DFT results

TiSc4N5 (I4/mmm)
functional: r2SCAN
polarised reflectance contrast ΔR at 555 nm: 2 points

KTa3S6 (P-62m)
functional: r2SCAN
polarised reflectance contrast ΔR at 555 nm: 6 points

Ta4BS5 (C2/m)
functional: r2SCAN
polarised reflectance contrast ΔR at 555 nm: 6 points

La4GeTe3 (Cmmm)
functional: r²SCAN+rVV10
polarised reflectance contrast ΔR at 555 nm: 3 points

Y5Ge2O12 (C2/m)
functional: r2SCAN
polarised reflectance contrast ΔR at 555 nm: 4 points

Pr2SbO2 (I4/mmm), wavelength: 555, thickness: 200
functional: PBEsol
polarised reflectance contrast ΔR at 555 nm: 20 points

InEr3N (Pm-3m)
functional: r2SCAN
polarised reflectance contrast ΔR at 555 nm: 0 points

Sc2LaS4 (Cmcm)
functional: r2SCAN
polarised reflectance contrast ΔR at 555 nm: 6 points